Calculated properties

DFT (r2SCAN) predicts that Ga₄CuRuSc₂ in #38 has a quadrupole coupling size (Cu) of 19.1 MHz and a highest NQR line (Cu) of 9.69 MHz.

r2SCAN+rVV10 gives La₄Ca₂Sb₃O₂ in #139 a quadrupole coupling size (La) of 51.0 MHz, a highest NQR line (La) of 10.5 MHz, a field gradient Vzz (O) of 0.21 ×10²¹ V/m², a field gradient's asymmetry (O) of 0.00, a quadrupole coupling size (O) of 0.132 MHz and a highest NQR line (O) of 0.040 MHz.

r2SCAN+rVV10 predicts that InLaTe₂ in #38 has a quadrupole coupling size (In) of 254 MHz and a highest NQR line (In) of 41.9 MHz.

r2SCAN+U gives Ba2ScNpO6 in Fm-3m a quadrupole coupling size (Sc) of 0.811 MHz, a highest NQR line (Sc) of 0.174 MHz, a field gradient Vzz (O) of 0.52 ×10²¹ V/m², a field gradient's asymmetry (O) of 0.82, a quadrupole coupling size (O) of 0.323 MHz and a highest NQR line (O) of 0.088 MHz.

r2SCAN+rVV10 predicts that TaSbS₄ in #10 has a quadrupole coupling size (Sb) of 54.7 MHz and a highest NQR line (Sb) of 16.0 MHz.

r2SCAN+U gives VPuKBr₆ in #163 a quadrupole coupling size (V) of 0.238 MHz, a highest NQR line (V) of 0.047 MHz, a field gradient Vzz (Br) of -12.5 ×10²¹ V/m², a field gradient's asymmetry (Br) of 0.46, a quadrupole coupling size (Br) of 93.0 MHz and a highest NQR line (Br) of 48.1 MHz.

r2SCAN+rVV10 gives Ga₂HgCaCl₈ in #148 a quadrupole coupling size (Ga) of 26.4 MHz and a highest NQR line (Ga) of 13.2 MHz.

DFT (r2SCAN) gives Ca2Ni4GaP3 in P-4m2 a quadrupole coupling size (Ga) of 36.6 MHz and a highest NQR line (Ga) of 18.3 MHz.

DFT (r2SCAN) gives VHfLa₂N₅ in #36 a quadrupole coupling size (V) of 6.04 MHz and a highest NQR line (V) of 1.22 MHz.

DFT (r2SCAN) predicts that CrN in #109 has a quadrupole coupling size (N) of 0.410 MHz and a highest NQR line (N) of 0.393 MHz.

DFT (r2SCAN) gives Co₂MgB₆ in #71 a quadrupole coupling size (Co) of 26.8 MHz and a highest NQR line (Co) of 5.19 MHz.

DFT (r2SCAN) gives BeCu₄Hf in #160 a quadrupole coupling size (Be) of 0.299 MHz and a highest NQR line (Be) of 0.150 MHz.

r2SCAN+rVV10 gives GaCsBr₄ in #62 a quadrupole coupling size (Ga) of 3.95 MHz and a highest NQR line (Ga) of 2.14 MHz.

DFT (r2SCAN) predicts that Mg5Zn2Al in P63/mmc has a quadrupole coupling size (Al) of 4.99 MHz and a highest NQR line (Al) of 1.50 MHz.

r2SCAN+U gives Pu₃CuRb₂O₁₂ in #2 a quadrupole coupling size (Cu) of 71.4 MHz and a highest NQR line (Cu) of 35.7 MHz.

DFT (r2SCAN) predicts that Ni₁₄MnAs in #123 has a quadrupole coupling size (As) of 3.37 MHz and a highest NQR line (As) of 1.68 MHz.

DFT (r2SCAN) predicts that ordered CoIn₀.₅Ga₀.₅ in #123 has a quadrupole coupling size (In) of 11.9 MHz, a highest NQR line (In) of 1.95 MHz, a field gradient Vzz (Ga) of -1.29 ×10²¹ V/m², a field gradient's asymmetry (Ga) of 0.02, a quadrupole coupling size (Ga) of 5.33 MHz and a highest NQR line (Ga) of 2.66 MHz.

DFT (r2SCAN) predicts that CsGaH4 in P42/nmc has a quadrupole coupling size (Ga) of 0.255 MHz, a highest NQR line (Ga) of 0.127 MHz, a field gradient Vzz (H) of 0.97 ×10²¹ V/m², a field gradient's asymmetry (H) of 0.00, a quadrupole coupling size (H) of 0.067 MHz and a highest NQR line (H) of 0.050 MHz.

DFT (r2SCAN) gives ZnBaAsO in #164 a quadrupole coupling size (Zn) of 4.11 MHz, a highest NQR line (Zn) of 1.23 MHz, a field gradient Vzz (As) of 18.3 ×10²¹ V/m², a field gradient's asymmetry (As) of 0.00, a quadrupole coupling size (As) of 137 MHz and a highest NQR line (As) of 68.7 MHz.

DFT (r2SCAN) gives PdRhNiTi in #47 a quadrupole coupling size (Pd) of 81.7 MHz and a highest NQR line (Pd) of 21.6 MHz.

r2SCAN+rVV10 gives C₁₃H₁₄BClN₄O₄ in #2 a quadrupole coupling size (Cl) of 67.9 MHz and a highest NQR line (Cl) of 34.1 MHz.

DFT (r2SCAN) gives Pd₂Mg₃La₂ in #12 a quadrupole coupling size (Pd) of 163 MHz and a highest NQR line (Pd) of 45.4 MHz.

DFT (r2SCAN) gives CuPdBaGe₂ in #119 a quadrupole coupling size (Pd) of 49.1 MHz, a highest NQR line (Pd) of 14.7 MHz, a field gradient Vzz (Cu) of 0.90 ×10²¹ V/m², a field gradient's asymmetry (Cu) of 0.00, a quadrupole coupling size (Cu) of 4.80 MHz and a highest NQR line (Cu) of 2.40 MHz.

DFT (r2SCAN) predicts that Pt₆NiNb in #69 has a quadrupole coupling size (Ni) of 16.3 MHz and a highest NQR line (Ni) of 8.24 MHz.